Simulation summary

r²SCAN predicts that interstitial Na at the I1 stacking fault on (0001) in GaN (P63mc) (charge +1) has a Bader charge of Na (on the lowest site in the fault) of 0.77 e, a distance from Na to its nearest atom (on the lowest site in the fault) of 2.02 Å, a Bader charge of Na (far from the fault) of 0.79 e and a distance from Na to its nearest atom (far from the fault) of 2.131 Å.

ωB97M-V/SMD//B3LYP-D4 predicts that V–O hydrolysis (cluster: VO(OH)2-OVO(OH)2, model for: V2O5, reagent and solvent: water) (hydrolysis in pure water, 3 additional explicit water molecules) (remark: this method missed its lab check; includes the metal's uptake of water; the metal may hold too few waters; forms with a further bridge, which can be much lower, were left out) has an electronic energy of the reactant complex relative to the separated reactants of -44.5 kJ/mol, an electronic energy of the transition state relative to the separated reactants (V-O breaks) of -5.7 kJ/mol and an electronic energy of the product complex relative to the separated reactants of -16.4 kJ/mol.

LAK on r2SCAN geometries gives an O atom (bonded to 2 In, 1 Ga and 1 Zn; 2.96 Å from the defect) at an O vacancy holding one H (charge -1; as H on metal; the missing O was bonded to 2 In, 1 Ga and 1 Zn; nearest metals Zn at 1.8 Å, In at 1.8 Å, Zn at 2.5 Å, In at 2.7 Å and In at 3.5 Å) in amorphous 4:1:1 indium-gallium-zinc oxide (remark: such values missed their lab check; a learned potential made the glass; it may ionize in a larger cell; metals trap two of the electrons, and in HSE06 such forms are almost never as stable as charge +1) a quadrupole coupling C_Q of ¹⁷O of 2.35 MHz.

DFT-LDA gives antipolar orthorhombic Pbca HfO2 (in-plane lattice fixed to the polar phase's (111) plane at +3% biaxial strain, most stable orientation of this phase) (remark: not checked against measurements) a shortest edge of the pseudocubic cell of 5.027 Å, a middle edge of the pseudocubic cell of 5.055 Å and a longest edge of the pseudocubic cell of 5.240 Å.

ωB97M-V//ωB97X-D3(BJ) gives gaseous RuO2Cl2 (name: dichlorodioxoruthenium) a Ru 4d share of the orbital emptied by vertical ionization of 45 %, a Cl 3p share of the orbital emptied by vertical ionization of 36 %, a O 2p share of the orbital emptied by vertical ionization of 18 % and a root-mean-square radius of the orbital emptied by vertical ionization of 1.7 Å.

PBE0-D3(BJ)//ωB97X-D3(BJ) gives the gas-phase electron-impact dissociative ionization Rh(NH2)2 + e⁻ → NH2⁺ + Rh(NH2) + 2e⁻ (remark: not checked against measurements) a thermochemical threshold energy at 0 K of 13.92 eV.

HSE06 + one-dimensional multiphonon theory predicts that interstitial Ir in 4H-SiC (P63mc) (net spin 0 μB at charge +1 and 1 μB at charge 0) (remark: other routes probably dominate; depends on where the coupling is taken; such values missed their lab check badly, and real capture can be far faster) has a direct multiphonon capture cross-section at 300 K (electron capture at charge +1) of 1.3e-18 cm², a direct multiphonon capture cross-section at 150 K (electron capture at charge +1) of 1.6e-18 cm², a direct multiphonon capture cross-section at 450 K (electron capture at charge +1) of 1.6e-18 cm², a direct multiphonon capture coefficient at 300 K (electron capture at charge +1) of 2.6e-11 cm³/s and an activation energy of the capture cross-section near 300 K (electron capture at charge +1) of 0.00 eV.

ωB97M-V//ωB97X-D3(BJ) gives the reaction BCl2(OH2)(g) + e⁻ → BCl(OH2)⁻(g) + Cl(g) (remark: not checked against measurements) a thermochemical threshold energy at 0 K of 3.31 eV.

harmonic transition-state theory on rev-vdW-DF2 predicts that the reaction Co(Me-amd)2* → Co(CH3NC(CH3)NCH2)(Me-amd)* + H* on Co/Si-terminated CoSi(100) precovered with 6.4 Cl per nm² (1.56 nm² cell, Me-amd: N,N'-dimethylacetamidinate) (remark: this method missed its lab check on clean surfaces' barriers; may be too fast, as any rise to the separated fragments isn't counted) has a log10 of the forward rate constant in s⁻¹ (200 °C) of 2.4, a log10 of the forward rate constant in s⁻¹ (300 °C) of 4.3, a log10 of the forward rate constant in s⁻¹ (400 °C) of 5.7 and a log10 of the reaction probability per collision from the gas (300 °C, if the layer doesn't block it) of -0.3.

rev-vdW-DF2 gives the band of the antisymmetric C-H stretch of CH2 bonded to C and N (the higher in wavenumber of 2 such; one mode per cell) at the reacting site after the step Hf(NEtMe)4 → Hf(NEtMe)3* + NEtMe* on bare p(2x2) Si(100) slab with buckled Si–Si dimers (simulation cell of 1.2 nm²) (remark: not checked against measurements; the product may have lower forms) an infrared intensity (per cell, field normal to the surface) of 0.0 km/mol.

r2SCAN+rVV10 predicts that ZnEt2 adsorbed on bare wurtzite ZnO(10-10) (molecular adsorption, coverage 0.54 nm⁻²) (remark: at best metastable, as a reacted form is lower in r2SCAN+rVV10) has a shortest bond from adsorbate Zn to surface Zn of 2.54 Å, a shortest bond from adsorbate C to surface Zn of 2.12 Å, a shortest bond from adsorbate Zn to surface O of 1.96 Å, a largest change in Zn-C bond length on adsorption of 0.271 Å and a largest change in C-H bond length on adsorption of 0.011 Å.

PBEsol on HSE06 geometries gives P on O's site in beta-Ga2O3 (C2/m) (charge +2, spin 1/2, on the O site with 3 Ga at a mean 1.91 Å, about C1 symmetry, nucleus: O with 3 Ga at 1.84 to 1.99 Å, 2.87 Å from the atom with the most spin) (remark: this charge is never the stable one) an isotropic ¹⁷O hyperfine coupling a of -28.5 MHz, an axial ¹⁷O hyperfine coupling b (A∥ = a + 2b) of -9.45 MHz, a quadrupole coupling eQVzz/h of ¹⁷O of 5.39 MHz and a net spin on the atom (in its Voronoi cell) of 0.063 electrons.

HSEsol predicts that the B-P pair (BSi–PSi) in low quartz (silica) (ground-state structure at each charge state q) (remark: its two charges lie on unlike sites or axes; not checked against measurements) has a transition level above valence band (+1/0) of 0.78 eV, a pressure coefficient of the transition level's height above the valence band (+1/0) of 70 meV/GPa and a pressure coefficient of the transition level's depth below the conduction band (+1/0) of 34 meV/GPa.

transition-state theory on r2SCAN+rVV10 gives the reaction O-[C4H12NSi]* + MoF6 → O-MoF5* + [C4H12NSi]F at a full inhibitor layer of bis(dimethylamino)dimethylsilane (bound by SiMe2(NMe2)2 + H* → SiC4H12N* + C2H7N; 1.8 per nm²) on amorphous Al2O3 surface bearing 7.2 OH groups per nm² (10 Pa gas pressure, 1.11 nm² cell) (remark: not checked against measurements; an unconfirmed saddle; one patch of a glass that a learned potential made; the slab has a lower form; with estimated vibrations) a log10 of the net rate per site in s⁻¹, ignoring competing reactions (250 °C) of 1.4, a log10 of the net rate per site in s⁻¹, ignoring competing reactions (400 °C) of 1.0 and a log10 of the net rate per site in s⁻¹, ignoring competing reactions (550 °C) of 0.7.

rev-vdW-DF2 gives CH3CH2C(O)CHCHCHCHCH adsorbed on Mo(110) (remark: this method missed its lab check) a formation energy (against CH4(g), H2O(g) and H2(g)) of 4.37 eV.

B3LYP-D4/C-PCM gives the fourth transition state in the aqueous cleavage of the Si-N bond of SiF3-NHSiH3 (a cluster model of silicon nitride) by H2F3⁻ (3 further explicit waters, etchant at 1 mol/L, associative path; at this point: H transfer) a Si-N distance (bond to the leaving group) of 1.978 Å and a magnitude of the imaginary frequency of 476 cm-1.

ωB97X-D3(BJ) predicts that the product complex of the gas-phase protolysis RuCp2 + N2H4 → Ru(NH2NH)Cp + CpH (singlet spin state) has a H-C distance (bond that the reaction forms) of 1.10 Å and a H-C Mayer bond order (bond that the reaction forms) of 0.91.

PBEsol on HSE06 geometries predicts that Ge incorporated on the Hf sublattice (GeHf) in ordered Hf0.5Zr0.5O2 (Pc) (polar orthorhombic phase, Hf and Zr in alternate (001) planes, charge +1, spin 1/2, about C1 symmetry, nucleus: Zr with 7 O at 2.01 to 2.39 Å, 2.39 Å from the atom with the most spin) has a quadrupole coupling eQVzz/h of ⁹¹Zr of -48.0 MHz and a net spin on the atom (in its Voronoi cell) of -0.004 electrons.

rev-vdW-DF2 gives an ordered monolayer of the carboxylic acid C13H10O2 (R-COOH → RCOO* + ½ H2, R = biphenyl-4-yl) on pristine W(110) (remark: this kind of calculation missed its lab check; at one density or more, a carboxylate has bent over, and binds through its carbon too) a packing density with the lowest energy per molecule (out of 3.54, 4.04 and 4.72) of 4.72 molecules/nm².

a collision-limit estimate on ωB97M(2)//PBE0-D3(BJ) predicts that the gas-phase reaction Ti(NMe2)3(NEt2) → Ti(NMe2)3 + NEt2 (remark: not checked against measurements) has a log10 of an upper bound on the high-pressure rate constant in s⁻¹ (200 °C) of -17.7, a log10 of an upper bound on the high-pressure rate constant in s⁻¹ (300 °C) of -11.2 and a log10 of an upper bound on the high-pressure rate constant in s⁻¹ (400 °C) of -6.6.

r²SCAN predicts that a Ga atom (with a share of the trapped electrons; neighbours O at 1.86 and 1.90 Å; H at 1.99 Å; nearest metal Ga at 2.48 Å; 1.99 Å from the defect) at an O vacancy holding one H (charge -1; as H on metal; the missing O was bonded to 1 In, 1 Ga and 1 Zn; nearest metals Zn at 1.9 Å, In at 2.2 Å, Ga at 2.4 Å, Ga at 3.0 Å and Ga at 3.4 Å) in amorphous 2:1:1 indium-gallium-zinc oxide (remark: such values missed their lab check; a learned potential made the glass; metals trap two of the electrons, and in HSE06 such forms are almost never as stable as charge +1; includes a lasting rearrangement of the glass) has a quadrupole coupling C_Q of ⁷¹Ga of 38.8 MHz and a field-gradient asymmetry η of 0.79.

RPBE//rev-vdW-DF2 predicts that the reaction TiCl3* → TiCl2* + Cl* on N/Ti-terminated TiN(100) (remark: this method puts whole depositions too far uphill) has a reaction energy (each species adsorbed separately) of 0.41 eV.

r²SCAN gives an In atom (neighbours O at 2.17, 2.23, 2.23, 2.25, 2.28 and 2.31 Å; nearest metal Zn at 2.89 Å; 4.71 Å from the defect) at an O vacancy (charge +1; the missing O was bonded to 1 In and 3 Zn; nearest metals In at 1.9 Å, Zn at 2.2 Å, Zn at 2.5 Å, Zn at 2.5 Å and In at 3.3 Å) in amorphous oxide of In and Zn in the atomic ratio 1:3 (remark: not checked against measurements; a learned potential made the glass; it may ionize in a larger cell; this method's Ga and In couplings were 30 to 70% too small in two measured radicals; the isotropic part lacks core polarization; this form is never the stable one in HSE06) an isotropic ¹¹⁵In hyperfine coupling of 274 MHz, a principal ¹¹⁵In hyperfine value (smallest in size) of 273 MHz, a principal ¹¹⁵In hyperfine value (middle in size) of 274 MHz and a principal ¹¹⁵In hyperfine value (largest in size) of 276 MHz.

GGA-PBEsol gives tetragonal (P42/nmc) ZrO2 doped with 6.25 at.% Ge (cation basis) (epitaxially strained to the (111) plane of the polar phase at 0% biaxial strain, in its own lowest-energy orientation, single Zr30Ge2O64 SQS) (remark: the same calculation in r2SCAN+rVV10 missed its lab check) an energy relative to the polar Pca21 film of -12.7 meV per formula unit.